Simulation summary

transition-state theory on optB88-vdW//r²SCAN+rVV10 predicts that the reaction Ru(dmbd)(CO)3 → Ru(dmbd)(CO)2* + CO (Ru(dmbd)(CO)3 = tricarbonyl(2,3-dimethylbutadiene)ruthenium) on hydroxyl-covered (-111) face of monoclinic-phase HfO2 with 2.3 singly coordinated and 2.3 bridging OH species per nm² (cell footprint 1.31 nm², gas pressure set to 10 Pa) (remark: not checked against measurements; with estimated vibrations) has an Arrhenius desorption energy E_des of the gaseous product, T = 250 °C of 0.61 eV and a log10 k in s⁻¹ for the product desorption step at 250 °C of 7.8.

transition-state theory on optB88-vdW//r²SCAN+rVV10 gives the reaction C4H7O2* + H2 → nPrCOOH + H* at a full inhibitor layer of butanoic acid (bound by nPrCOOH + OH* → C4H7O2* + H2O; 3.4 per nm²) on amorphous SiO2 film surface with an areal OH density of 4.1/nm² (cell footprint 1.45 nm², gas pressure set to 10 Pa) (remark: r2SCAN+rVV10 missed its lab check on layers' densities and losses; one patch of a glass that a learned potential made; the slab has a lower form) an Arrhenius desorption energy E_des of the gaseous product, T = 250 °C of 0.98 eV and a log10 k in s⁻¹ for the product desorption step at 250 °C of 8.2.